First-principles data

## Ta$_{3}$ZrSi$_{8}$ (#38)
SevenNet-l3i5 (machine-learned potential) results
bulk modulus K: 168 GPa

## ScTe (Fm-3m)
DFT-PBEsol results
bulk modulus K: 72 GPa

## NbTaLi$_{2}$O$_{6}$ (#8)
MACE-MPA-0 (machine-learned potential) results
bulk modulus K: 136 GPa

## Al$_{3}$Li (#139)
MACE-MPA-0 (machine-learned potential) results
bulk modulus K: 61 GPa

## Mo$_{2}$W$_{2}$TaC$_{5}$ (#187)
PET-OMat-S (machine-learned potential) results
bulk modulus K: 343 GPa

## CuPt-ordered In$_{0.5}$Al$_{0.5}$P
PBE+D3 results
bulk modulus K: 72 GPa

## α-Sn (#227)
GFN1-xTB (tight binding) results
bulk modulus K: 59 GPa
measured: bulk modulus 42.5 GPa (semiconducting form)

## Co$_{4}$CaSrAs$_{4}$ (#12)
SevenNet-0 (machine-learned potential) results
bulk modulus K: 73 GPa

## ScCu2InO4 (C2/m)
DFT-PBEsol results
bulk modulus K: 139 GPa

## Al$_{7}$Ni$_{3}$MoW (#149)
EAM (force field) results
remark: doubtful: it relaxed to a cell whose proportions differ from the given one's by over 8%
bulk modulus K: 85 GPa

## cinnabar-type CdTe (P3221), on the lattice of HgTe
DFT-r2SCAN results
bulk modulus K: 37 GPa
measured: unstrained CdTe (F-43m): bulk modulus 42.1 GPa

## PdPtMn$_{2}$ (#47)
PET-OMat-S (machine-learned potential) results
remark: doubtful: it relaxed to a cell whose proportions differ from the given one's by over 8%
bulk modulus K: 121 GPa